DFT results

Al2O3 on In0.5Ga0.5As(110), As atom (bonded to 1 F at 1.89 Å, 1 Ga at 2.41 Å and 1 In at 2.65 Å; bonded to the added F; 0.7 Å into the In0.5Ga0.5As from the interface) at an As dangling bond (backed by two Ga and one In) with added F (charge 0; 0.9 Å into the In0.5Ga0.5As from the interface) in a stack
functional: HSE06 ΔSCF
remark: atoms' shifts narrowly missed their lab check; one small model of the interface; the alloy is an ordered stand-in
As 3d CLS vs. the same atom with the defect absent: 0.79 eV

cubic GaAs, interstitial H adjacent to a Ga-on-As antisite defect (H_i–Ga_As), charge -1, atom: As with 4 Ga at 2.42 to 2.45 Å, 3.9 Å from the defect
functional: HSE06 ΔSCF on r2SCAN geometries
remark: such values missed their lab check; one k-point can split like atoms by about 0.3 eV
change in arsenic 3d binding energy from its perfect-crystal value: -0.38 eV

4H-SiC [P6_3mc], Cl atom occupying a C lattice site adjacent to an As atom occupying a Si lattice site (ClC–AsSi), 4H polytype, charge +2, on the Si site with 4 C at 1.89 to 1.90 Å and the C site with 4 Si at 1.89 Å, atom: As with 3 C at 1.91 to 1.92 Å and 2 Si at 2.47 Å, part of the defect
functional: PBEsol ΔSCF on r2SCAN geometries
remark: such values missed their lab check
As 3d core-level shift with respect to As_Si in the +1 charge state: -1.20 eV

c-BAs, interstitial H adjacent to an As-on-B antisite defect (H_i–As_B), charge -1, atom: As with 3 B at 2.03 to 2.05 Å and 1 As at 2.59 Å, bonded to the defect's own As
functional: PBEsol ΔSCF on r2SCAN geometries
remark: such values missed their lab check; one k-point can split like atoms by about 0.3 eV; less sure, as charge may have moved towards the hole
change in arsenic 3d binding energy from its perfect-crystal value: -1.12 eV

zinc-blende AlAs [F-43m], As vacancy adjacent to the Al vacancy (VAs–VAl), charge 0, atom: As with 4 Al at 2.41 to 2.51 Å, 4.0 Å from the defect
functional: r2SCAN ΔSCF
remark: such values missed their lab check; one k-point can split like atoms by about 0.3 eV
change in arsenic 3d binding energy from its perfect-crystal value: 0.42 eV
As 3d BE shift due to initial-state effects, relative to the perfect lattice: 0.44 eV
ΔEB(As 3d) due to final-state effects (vs. the pristine host): -0.02 eV